Computed values

Formula  Symmetry  Case  Theory  Remark  Result
BPd₆Zn₂(111)  Fm3̄m, cubic  13.7 Å film  WC  -  DOS within ~0.2 eV of E_F 0.234 states/eV per atom
As₂CrMo(110)  Pmc2₁, orthorhombic  8.7 Å film  r2SCAN  doubtful  DOS within ~0.2 eV of E_F 0.533 states/eV per atom; spin polarisation in the vicinity of the Fermi level 36.17 %; maximum site-projected spin moment 2.678 Bohr magnetons
Bi₄Hf₅  I4/m, tetragonal  -  r2SCAN+D3(BJ)  -  DOS within ~0.2 eV of E_F 0.946 states/eV per atom
Mg3PtPd  -  (001) film, about 9 Å thick ({110} on the underlying tetragonal axes), with Li for the outermost Mg  HSE06  -  DOS within ~0.2 eV of E_F 0.280 states/eV per atom